Task: estimate the DFT (PBE) result for Ta3W2Co3B (P63/mcm, hexagonal).
Answer: formation energy from the elements -0.2 eV atom⁻¹

Task: estimate the DFT (r2SCAN) result for Sr2Ag(PO4)2 (C2/m, monoclinic).
Answer: crystal density 4.07 g/cm³, E_compound − E_competing phases 4 meV/atom and crystal binding energy relative to isolated atoms 5.35 eV atom⁻¹